GGA-PBE predicts that an isolated sheet of vanadium(V) oxide (uniaxially strained by +2.4% along a shortest lattice vector) has an electron affinity of 6.77 eV.
HSEsol gives an isolated sheet of ordered SnS1.5Se0.5 (remark: doubtful) an electron affinity of 5.02 eV.
rSCAN predicts that a sheet of TlGaSeTe (remark: doubtful) has an electron affinity of 3.75 eV.
HSE gives an isolated sheet of BiInBr6 (in-plane strain: +1.2%, biaxial) an electron affinity of 3.79 eV.
GGA-PBEsol predicts that a sheet of MoS2 has an electron affinity of 4.12 eV.
HSE gives an isolated sheet of BiSbI6 an electron affinity of 3.73 eV.
rSCAN gives an isolated sheet of In2PBr an electron affinity of 5.38 eV.
HSE06@PBE gives an isolated sheet of magnesium iodide an electron affinity of 2.33 eV.
DFT-LDA predicts that an isolated sheet of tin(IV) selenide (in-plane strain: +1.2%, biaxial) has an electron affinity of 5.49 eV.
HSE predicts that a sheet of WSeTe (+0.5% biaxial strain in its plane) (remark: doubtful) has an electron affinity of 3.72 eV.
HSEsol predicts that an isolated sheet of boron nitride (uniaxially strained by -2.4% along a shortest lattice vector) has an electron affinity of 0.91 eV.
GGA-PBEsol predicts that an isolated sheet of CoCrCl6 (uniaxially strained by +2% along a shortest lattice vector) has an electron affinity of 5.38 eV.